Computed values

chalcopyrite MgGeSb2, P = 1.5 GPa | Hartree-Fock+SOC | mean atomic volume: 31.6 Å^3/atom
TaCrSiC3 (P3m1) | r2SCAN | mean atomic volume: 12.0 Å^3/atom
VHgBr4 (C2/m) | HSE06+D3(BJ) (remark: not the ground state) | mean atomic volume: 26.6 Å^3/atom
RbK2LaBr6 (R3), -1% equibiaxial strain in (0001) | WC | mean atomic volume: 39.9 Å^3/atom